First-principles data

Q: What does SCAN give for tetragonal LiInO$_{2}$ ((001)-plane biaxial strain: +1.2%)?
A: The theoretical minimum direct band gap is 3.073 eV.